Crystal	Symmetry	System	Functional	Remark	Result	expt.
SrPt2In2	P2_1/m	-	PBEsol	-	density of electronic states g(E) within roughly 0.4 eV on either side of the Fermi level 0.473 states/eV per atom; G_Hill 16.46 GPa; E_Hill 46.57 GPa; Voigt-Reuss-Hill Poisson ratio ν_VRH 0.415	-
Ti5Ru	P6_3/mmc	-	PBEsol	-	density of electronic states g(E) within roughly 0.4 eV on either side of the Fermi level 1.411 states/eV per atom; G_Hill 42.09 GPa; E_Hill 114.6 GPa; elastic constant C11 187.3 GPa; elastic constant C12 95.50 GPa; elastic constant C13 118.0 GPa	-
Ra2LuMoO6	Fm-3m	neutral antisite Lu on the Ra sublattice, 40-atom cell, from the pure elements	PBEsol	-	ΔEf 2.1 eV	-
PbMn2Br6	C2/m	sheet, 2 layers	r2SCAN+rVV10	-	IP 6.7 eV	-
RhNi2Zn3	P4/mmm	Pt atom occupying a Ni lattice site, 1 in 8	PBEsol	-	density of electronic states g(E) within roughly 0.4 eV on either side of the Fermi level 0.399 states/eV per atom	-
Sr2MgSb2 (010)	Cmc2_1	8.8 Å film	PET-MAD-S 1.6 (machine-learned potential)	-	E_surf 0.7 J/m^2	-
PtSbSe (100)	Pmn2_1	10.2 Å film	r2SCAN	-	E_surf 0.7 J/m^2	-
FeCo3Ga2	P-3m1	Mn atom occupying a Fe lattice site, 16.7% Mn	HISS	-	max. atomic spin moment ms 3.833 μ_B	-
hafnium pentatelluride	Cm	sheet, 2 layers	r2SCAN+rVV10	-	electron affinity (EA) 4.4 eV	-
NiWP2	P63/mmc	(10-10) surface, 5.7 Å film	LDA	doubtful: it includes the strain energy of another functional's geometry	E_surf 2.2 J/m^2	-
4H-silicon carbide	P6_3mc	Mn atom occupying a Si lattice site (site 2 of 2), 1 in 16	LDA	doubtful: it includes the strain energy of another functional's geometry	substitution energy 3.5 eV	-
Ti8Ir2Ga (100)	C2/m	11.3 Å film	HSE06	doubtful: it includes the strain energy of another functional's geometry	E_surf 2.5 J/m^2	-
MgV2Cl6	C2/m	neutral Cl vacancy (next to 2 Mg and 1 V), 27-atom cell, from the pure elements	r2SCAN	not the ground state; doubtful: it includes the strain energy of another functional's geometry	ΔEf 4.5 eV	-
Sr3Pd2As3	P2_1/m	-	r2SCAN	-	density of electronic states g(E) within roughly 0.4 eV on either side of the Fermi level 0.349 states/eV per atom	-
Hf2Ti2Al3	Cmmm	neutral Al-on-Ti antisite, 28-atom cell	mBEEF	-	density of electronic states g(E) within roughly 0.4 eV on either side of the Fermi level 0.611 states/eV per atom	-
Ca2Ti2SnO8	C2/m	(110) surface, 15.8 Å film	PBEsol	-	IP 6.2 eV	-
La8AsTe4S3	R-3m	neutral antisite Te on the S sublattice, 32-atom cell	r2SCAN	-	mean outward relaxation of the nearest neighbours around the defect 0.190 Å; largest displacement of a host atom 0.193 Å	-
Nb2V2B3	C2/m	-	HSE06	-	V/N 12 Å³/atom	-
Ta2NbRu	Fm-3m	(110) surface, 11.3 Å film	r2SCAN-L	doubtful: it includes the strain energy of another functional's geometry	E_surf 2.5 J/m^2	-
ordered Na0.75Li0.25I	Cmmm	Cd atom occupying a Na lattice site (site 2 of 2), 1 in 12	r2SCAN	-	total spin moment ms of the cell 1 μ_B; max. atomic spin moment ms 0.496 μ_B	-
barium zirconate	I4/mcm	-	EV93	-	calculated width of the largest electronic gap close to EF 3.452 eV; calculated E_gap (HOMO-LUMO) 3.452 eV	BaZrO3 (cubic perovskite, Pm-3m): band gap = 5.3 eV
RbTlO	C2/m	neutral Rb-site vacancy, 36-atom cell	HSE06	-	calculated width of the largest electronic gap close to EF 1.908 eV; calculated E_gap (HOMO-LUMO) 0.000 eV	-
CsCl-type OsAl (110)	-	10.6 Å film	r2SCAN+rVV10	doubtful: it includes the strain energy of another functional's geometry	E_surf 3.0 J/m^2	-
BaCoTe2O8	C2/m	-	r2SCAN	-	conduction-band effective mass 0.52 m_e	-